Simulation summary

When bis(ethylcyclopentadienyl)ruthenium adsorbed on a full inhibitor layer of butyl(dimethylamino)dimethylsilane (bound by SiMe2(nBu)(NMe2) → SiC8H20N* + ½ H2; 1.9 per nm²), less one molecule per cell, on clean (0001) facet of Ru (at a gas pressure of 10 Pa, in a 1.57 nm² simulation cell) is calculated with transition-state theory on optB88-vdW//r2SCAN+rVV10 (remark: not checked against measurements; the inhibitors move aside, over an unknown barrier; with estimated vibrations), the log10 of the fractional coverage of physisorbed or chemisorbed intact molecules in equilibrium with the gas at 250 °C, not counting reactions is -1.8.
When the reaction C8H18O3P* + H2O → OctPO3H2 + OH* at a full inhibitor layer of octylphosphonic acid (bound by OctPO3H2 → PC8H18O3* + ½ H2; 5.4 per nm²) on clean (111) facet of Cu (A = 1.48 nm² per cell) is calculated with r2SCAN+rVV10 (remark: this method missed its lab check on layers' densities and losses; a higher saddle may lie on the way; an unconfirmed saddle; other bonds change too), the ETS relative to the separated reactants is 0.41 eV.
We ran transition-state theory on r2SCAN+rVV10 on the reaction O-H* + Ru(EtCp)2 → O-Ru(EtCp)* + EtCpH (Ru(EtCp)2 = bis(ethylcyclopentadienyl)ruthenium) at a full inhibitor layer of 3-hexyne (bound by hexyne + H* → C6H11*; 3.1 per nm²) on O-terminated TiN(111) with 1 ML O on the sites of the next N layer and H on 1/3 of the O atoms (at a gas pressure of 10 Pa, in a 1.62 nm² simulation cell) (remark: not checked against measurements; from a constrained structure, not a true saddle; with estimated vibrations) and found that its Arrhenius activation energy of the reaction from the adsorbed state at 250 °C is 5.16 eV, its base-10 logarithm of the Arrhenius A factor for reaction from the adsorbed precursor state in s⁻¹ at 250 °C is 13.5, its log10 of the rate constant from the adsorbed state in s⁻¹ at 250 °C is -36.2 and its log10 of the reactive sticking probability at 250 °C is -49.3.
We ran transition-state theory on optB88-vdW//r2SCAN+rVV10 on the reaction O-[C3H9Si]* + GaMe3 → O-GaMe2* + [C3H9Si]Me (GaMe3 = trimethylgallium) at a full inhibitor layer of (dimethylamino)trimethylsilane (bound by SiMe3(NMe2) + H* → SiC3H9* + C2H7N; 2.8 per nm²), less one molecule per cell, on amorphous SiO2 with 4.1 OH per nm² (1.45 nm² cell, gas at 10 Pa) (remark: not checked against measurements; one patch of a glass that a learned potential made; the slab has a lower form; with estimated vibrations) and found that its log10 of the rate constant from the adsorbed state in s⁻¹ at 250 °C is -8.7.
When the reaction Hf(MeCp)2Me(OMe) → Hf(MeCp)2(OMe)* + Me* (opening one of the surface's Si-Si bonds; Hf(MeCp)2Me(OMe) = methoxo(methyl)bis(methylcyclopentadienyl)hafnium) on Si(100)-(2×1), with one H on each dimer atom (1.18 nm² cell, gas at 10 Pa) is calculated with transition-state theory on ωB97M-V//r2SCAN+rVV10 (remark: r2SCAN+rVV10 missed its lab check on sticking probabilities; from a constrained structure, not a true saddle; with estimated vibrations), the log10 of the rate constant from the adsorbed state in s⁻¹ at 250 °C is -3.5.
We ran HSE06-D3(BJ)//r2SCAN+rVV10 on Hf(NO3)4 adsorbed on a full inhibitor layer of (dimethylamino)trimethylsilane (bound by SiMe3(NMe2) + H* → SiC3H9* + C2H7N; 2.5 per nm²) on amorphous HfO₂ with 6.7 OH/nm² (A = 1.19 nm² per cell) (remark: not checked against measurements; it binds more strongly between the inhibitors; one patch of a glass that a learned potential made) and found that its E_ads of the molecule (negative = bound) is -0.69 eV.
When the reaction Ru(tmm)(CO)3 → Ru(tmm)(CO)2* + CO (Ru(tmm)(CO)3 = tricarbonyl(trimethylenemethane)ruthenium) at a full inhibitor layer of (dimethylamino)trimethylsilane (bound by SiMe3(NMe2) → SiC4H12N* + CH3*; 0.9 per nm²) on bare amorphous Al₂O₃ substrate (A = 1.11 nm² per cell) is calculated with optB88-vdW//r2SCAN+rVV10 (remark: not checked against measurements; one patch of a glass that a learned potential made), the E(adsorbed products) − E(separated reactants) is 0.34 eV.
When bis(ethylcyclopentadienyl)ruthenium adsorbed on a full inhibitor layer of butanethiol (bound by BuSH + OH* → C4H9S* + H2O; 4.1 per nm²) on amorphous MoO3 with 4.1 OH per nm² (a model of molybdenum's native oxide) (1.46 nm² cell) is calculated with rev-vdW-DF2//r2SCAN+rVV10 (remark: not checked against measurements; one patch of a glass that a learned potential made), the E_ads of the molecule (negative = bound) is -0.83 eV.
We ran rev-vdW-DF2//r2SCAN+rVV10 on tris(tert-butoxy)(hydroxy)silane adsorbed on a full inhibitor layer of aniline (bound by aniline → C6H6N* + ½ H2; 2.7 per nm²) on clean (110) facet of W (A = 1.48 nm² per cell) (remark: not checked against measurements) and found that its E_ads of the molecule (negative = bound) is -0.95 eV.
When the reaction [C2H3O2]* + MoCl5 → Cl* + [C2H3O2]MoCl4* at a full inhibitor layer of acetic acid (bound by AcOH + OH* → C2H3O2* + H2O; 5.7 per nm²) on Co native oxide surface model: wurtzite CoO(0001), 5.7 OH/nm², all bridging (at a gas pressure of 10 Pa, in a 1.40 nm² simulation cell) is calculated with transition-state theory on r2SCAN+rVV10 (remark: not checked against measurements; from a constrained structure, not a true saddle; its electronic state is in doubt; the adsorbed precursor is ionized, so this holds only at about one per cell; the top may be a constrained point on the way into the layer; with estimated vibrations), the Arrhenius activation energy of the reaction from the adsorbed state at 400 °C is 1.06 eV, the log10 of the rate constant from the adsorbed state in s⁻¹ at 400 °C is 4.2 and the log10 of the forward rate per site in s⁻¹ at 400 °C, ignoring the reverse reaction is -2.3.
When the reaction Ge-H* + B2H6 → Ge-B2H5* + H2 on hydrogen-passivated Si₀.₅Ge₀.₅(100)-(2×1) surface with a single H on every dimer atom (A = 1.22 nm² per cell) is calculated with ωB97M-V//r2SCAN+rVV10 (remark: not checked against measurements; one random arrangement of the alloy; other bonds change too), the E(adsorbed products) − E(separated reactants) is -0.02 eV, the ΔE, separated reactants → separated products is 0.04 eV and the desorption energy E_des of the gas-phase product is 0.06 eV.
When the reaction Co(C5H5)* + H2 → CoH* + CpH on Cu2O(100) with 5.6 bridging OH per nm² (a model of copper's native oxide), carrying the product of O-H* + CoCp2 → O-Co(C5H5)* + CpH (at a gas pressure of 10 Pa, in a 1.43 nm² simulation cell) is calculated with transition-state theory on optB88-vdW//r2SCAN+rVV10 (remark: not checked against measurements; a spin crossing wasn't calculated; the precursor's own reaction is doubtful), the log kb (base 10, backward reaction, s⁻¹) at 250 °C is 8.6 and the log10 of the reactive sticking probability at 250 °C is -14.8.